Simulation summary

InF2 (#10) (spin-restricted) was studied in r²SCAN+rVV10, where its calculated E_gap equals 2.67 eV.
Within DFT-r2SCAN, GeBO3 (Cm) is found to have a net spin moment of 0.00 μB/atom.
In3SbS4 (Pnma) was studied in r²SCAN+rVV10, where its average volume per atom equals 25.7 Å³/atom.
NiZrWN4 (#74) was studied in DFT-r2SCAN, where its crystal density equals 7.87 g/cm³ and its E_coh equals 6.06 eV per atom.
Sc3AsSe6 (#20) was studied in r²SCAN+rVV10, where its crystal density equals 4.64 g/cm³, its decomposition energy (negative if stable) equals 6 meV per atom and its E_coh equals 4.70 eV per atom.
Within DFT-r2SCAN, the (0 1 0) face of LaWO3 (#62) (remark: may be polar) is found to have a surface energy of 1.46 J/m².
VOF (vanadium(III) oxyfluoride) (#4) was studied in r²SCAN+U, where its compression modulus equals 164 GPa.
Mn3PdF8 (R-3) (start: r²SCAN) was studied in spin-polarised G₀W₀@r²SCAN, where its E(lowest empty d) − E_CBM (G0W0, r2SCAN starting point) equals 0.00 eV.
Sc(AsF6)F2 (P212121) was studied in r²SCAN+rVV10, where its calculated smallest direct gap equals 5.87 eV.
Within DFT (LDA), YPtGe (#62) is found to have a net spin moment of 0.00 μB/atom.
In2Mo2O9 (#11) was studied in the learned potential PET-MAD, at its own relaxed structure and not DFT's, where its equilibrium volume predicted by a machine-learned interatomic potential equals 17.52 Å³/atom, its MLIP formation energy (MLIP-relaxed structures) equals -1.949 eV per atom and its ML-potential decomposition energy (negative if stable, all structures relaxed with the same potential) equals 60 meV per atom.
Within DFT-r2SCAN, Sc2CoSi2 (#12) is found to have an average volume per atom of 16.0 Å³/atom.
LiFe2Pt9 (P4/mmm) was studied in DFT-r2SCAN, where its compression modulus equals 230 GPa.
Within DFT-HSE06, Ge2TcO6 (#162) is found to have a calculated smallest direct gap of 2.77 eV.
AuSe (C2/m) was studied in DFT-r2SCAN, where its net spin moment equals 0.00 μB/atom.
Within DFT-r2SCAN, NaLi4Sc6Cr3O6(CO3)10 (#147) is found to have a compression modulus of 70 GPa.